Computed values

At the r2SCAN+rVV10 level, Cu(001) bonded to WO3(001) (remark: this method failed a lab check: a work of adhesion's change between two substrates) shows a work of separation of 0.900 J/m², a work of adhesion (at most twice the metal's surface energy) of 0.897 J/m² and a contact angle of 124 degrees.
According to r2SCAN+rVV10, the CoSn(0001) [P6/mmm]/InSb(111)A [F-43m] interface (remark: this method failed a lab check: work of separation) has a work of separation of 2.39 J/m².